DFT results

diamond cubic Si in Fd-3m, substitutional Rh impurity, charge 0, spin 1/2, about C3v symmetry, nucleus: Si with 4 Si at 2.34 to 2.35 Å, 2.34 Å from the atom with the most spin, mean of 3 alike; r2SCAN on HSE06 geometries (remark: sensitive to the k-mesh); N↑ − N↓ in the atom's Voronoi cell: 0.011 electrons